DFT results

## Sn(100)–MgTiO₃(0001) (ilmenite structure) interface
r²SCAN+rVV10 with HSE06 band edges results
Schottky barrier Φn: 1.92 eV

## P2/c Lu2WO6(001) on Fd-3m Si(110)
r²SCAN+rVV10 with HSE06 band edges results
valence band offset Ev(Lu₂WO₆) − Ev(Si): -3.75 eV
conduction band offset Ec(Lu₂WO₆) − Ec(Si): -0.12 eV

## P63/mmc Mg(10-11) on P21/c Mg3P2O8(011)
r²SCAN+rVV10 with HSE06 band edges results
remark: this method failed a lab check: a barrier's change between two metals on one substrate
Schottky barrier Φn: 1.78 eV
Schottky barrier Φp: 5.47 eV

## P42/nmc HfO2(100) on P-4m2 CdZnTe2(112) [zincblende (110)]
r²SCAN+rVV10 with HSE06 band edges results
valence band offset Ev(HfO₂) − Ev(CdZnTe₂): -3.45 eV
conduction band offset Ec(HfO₂) − Ec(CdZnTe₂): 1.33 eV

## gallium replacing germanium at the interface between NiGe(101) and Ge(111), 1.79×10¹⁴ cm⁻²
r2SCAN meta-GGA results
remark: an idealized interface; this method failed its lab check
energy of segregation from the germanium interior to the interface: -0.67 eV
impurity segregation energy (interface minus bulk NiGe): -0.30 eV
dopant energy difference (NiGe interior minus Ge interior): -0.37 eV

## Ru(0001)–SrMoO₄(001) (scheelite structure) interface
r²SCAN+rVV10 with HSE06 band edges results
Schottky barrier Φn: 1.16 eV

## Y₀.₇Ba₀.₃O₁.₃₅/GaN heterojunction
r²SCAN with hybrid band edges results
remark: a learned potential made the glass
hole injection barrier: 0.602 eV

## crystalline MoTaC₂ gate on Al₂O₃, with 4.5 interfacial O atoms per nm²
r2SCAN meta-GGA results
remark: a learned potential made the glass
workfunction of the detached gate metal: 5.142 eV

## amorphous La0.6Ca0.4O1.3 on Ge
dielectric-dependent PBE0 results
remark: a learned potential made the glass; this method failed its lab check
computed Eg of the dielectric: 4.983 eV

## P6/mmm LaCu2(10-10) on Imma Zn2SnO4(010) [spinel (110)]
r²SCAN+rVV10 with HSE06 band edges results
remark: this method failed a lab check: a barrier's change between two metals on one substrate
Schottky barrier Φn: -0.18 eV
Schottky barrier Φp: 3.00 eV

## LaCuO₂(011̄2) (R3̄m)/AlInP₂(100) (P4̄m2) [zincblende (110)] interface
r²SCAN+rVV10 with HSE06 band edges results
valence band offset Ev(LaCuO₂) − Ev(AlInP₂): -0.86 eV
conduction band offset Ec(LaCuO₂) − Ec(AlInP₂): 0.77 eV

## Ir(001) on ZnAl2O4(001) (spinel structure)
r²SCAN+rVV10 with HSE06 band edges results
Schottky barrier Φn: 2.86 eV

## Pmc21 ScAlN2(110) [wurtzite (10-10)] on Fd-3m Lu2Ti2O7(110)
r²SCAN+rVV10 with HSE06 band edges results
valence band offset Ev(ScAlN₂) − Ev(Lu₂Ti₂O₇): 1.99 eV
conduction band offset Ec(ScAlN₂) − Ec(Lu₂Ti₂O₇): 1.92 eV

## Ga₀.₆Ta₀.₄O₁.₉/ML MoSe₂ heterojunction
r²SCAN with hybrid band edges results
remark: a learned potential made the glass; this method failed its lab check
electron injection barrier: 0.911 eV
hole injection barrier: 3.182 eV

## Sb_Si at the TiC(111)/4H-SiC(0001̄) interface, 3.05×10¹⁴ cm⁻²
r2SCAN meta-GGA results
remark: a nearly equal site gives another shift; the Fermi level reaches a band edge; the cell has a built-in field; an idealized interface; this method failed its lab check on Si and Ge
electron barrier height: -0.30 eV
valence-band Schottky barrier: 2.90 eV

## film of YB₁₂(110) (Fm3̄m) on NaInS₂(101̄4) (R3̄m)
r²SCAN+rVV10 with HSE06 band edges results
remark: this method failed a lab check: a barrier's change between two metals on one substrate
Schottky barrier Φn: 0.14 eV
Schottky barrier Φp: 2.67 eV

## Al0.1875Ga0.8125As/GaAs0.1875P0.8125 on AlP0.8125Sb0.1875(001)
HSE06 + SOC results
conduction band offset Ec(GaAs₀.₁₈₇₅P₀.₈₁₂₅) − Ec(Al₀.₁₈₇₅Ga₀.₈₁₂₅As): -0.014 eV
valence band offset Ev(Al₀.₁₈₇₅Ga₀.₈₁₂₅As) − Ev(GaAs₀.₁₈₇₅P₀.₈₁₂₅): 0.224 eV
computed energy gap of Al₀.₁₈₇₅Ga₀.₈₁₂₅As: 1.589 eV
computed energy gap of GaAs₀.₁₈₇₅P₀.₈₁₂₅: 1.800 eV

## AlGaAs₂(001) (P4̄m2) [zincblende (100)]/CdSnP₂(100) (I4̄2d) interface, coincidence cell 4
HSE06 hybrid DFT results
remark: not checked against measurements
valence band offset Ev(AlGaAs₂) − Ev(CdSnP₂): 0.11 eV
conduction band offset Ec(AlGaAs₂) − Ec(CdSnP₂): 0.67 eV

## P-4m2 Si3Ge(112) [diamond structure (110)] on Fd-3m Si(110)
r²SCAN+rVV10 results
remark: not checked against measurements
valence band offset Ev(Si₃Ge) − Ev(Si): 0.25 eV
conduction band offset Ec(Si₃Ge) − Ec(Si): -0.04 eV
measured: the interface of Si with Si0.75Ge0.25: valence band offset = 180 meV (Si0.75Ge0.25's edge is the higher, film, strained, on unstrained Si (y = 0), error 60 meV, in situ x-ray photoemission), conduction band offset = 20 meV (Si0.75Ge0.25's edge is the higher, film, SiGe compressively strained on unstrained Si, type II, heavily doped, uncertainty at least 60 meV, X-ray photoelectron spectroscopy)

## Bi(0001)–TiSi₂(111) (C49 structure) interface
r²SCAN+rVV10 results
work of separation: 0.68 J/m^2
min(W_sep, 2γ_metal): 0.62 J/m^2
wetting angle θ: 0 deg
interface distance d_int: 2.41 Å

## Sn(100)–Si₂N₂O(010) (sinoite structure) interface
r²SCAN+rVV10 results
remark: this method failed its lab check
work of separation: 1.23 J/m^2
min(W_sep, 2γ_metal): 1.19 J/m^2
wetting angle θ: 0 deg

## Cu(111)–C(110) (diamond structure) interface
r²SCAN+rVV10 with HSE06 band edges results
Schottky barrier Φn: 4.02 eV

## film of W₅Si₃(110) (I4/mcm) on BN(0001) (P6₃/mmc)
r²SCAN+rVV10 with HSE06 band edges results
remark: this method failed a lab check: a barrier's change between two metals on one substrate
Schottky barrier Φn: 2.98 eV
Schottky barrier Φp: 2.54 eV

## SrAg₅(0001) (P6/mmm) on top of NiSi₃P₄(101) (I4̄2m)
r²SCAN+rVV10 results
remark: this method failed a lab check: work of separation
work of separation: 1.76 J/m^2

## LaRu₂(100) (Fd3̄m) on top of GaN(112̄0) (P6₃mc)
r²SCAN+rVV10 results
remark: this method failed a lab check: work of separation
work of separation: 2.88 J/m^2

## B₀.₅Ga₀.₅O₀.₉₁N₀.₃₉/Ge heterojunction
r2SCAN meta-GGA results
remark: a learned potential made the glass; this method failed its lab check
density ρ of the insulating film: 3.314 g/cm³
high-frequency dielectric constant of the insulator: 2.930

## As in place of Ge or Si at the interface of Si0.5Ge0.5 on Ge(001), 0.78×10¹⁴ per cm²
r2SCAN meta-GGA results
remark: the alloy is an ordered stand-in
energy of segregation from the germanium interior to the interface: -0.10 eV
impurity segregation energy (interface minus bulk Si₀.₅Ge₀.₅): 0.07 eV

## P4/mmm MnGa(001) on Fdd2 Y3Ge5(001)
r²SCAN+rVV10 results
work of separation: 3.35 J/m^2
smallest cross-interface atomic separation: 2.53 Å

## Ibam Ti6Ge5(010) on P2/c InTaO4(110)
r²SCAN+rVV10 results
smallest cross-interface atomic separation: 1.86 Å
interface dipole barrier: -0.04 eV

## Ti₂AlC(0001) (P6₃/mmc) on top of NiTe₂(0001) (P3̄m1)
r²SCAN+rVV10 results
work of separation: 2.92 J/m^2
smallest cross-interface atomic separation: 2.62 Å
ΔΦ (Ti₂AlC relative to NiTe₂): 0.03 eV

## WIr on top of β-Ga₂O₃(100)
r²SCAN with HSE06 band edges results
remark: this method failed its lab check
Schottky barrier Φn: 0.39 eV
Schottky barrier Φp: 3.80 eV

## amorphous Si0.9Al0.1O1.67N0.19 on 4H-SiC
r2SCAN meta-GGA results
remark: a learned potential made the glass
density ρ of the insulating film: 2.316 g/cm³
high-frequency dielectric constant of the insulator: 2.297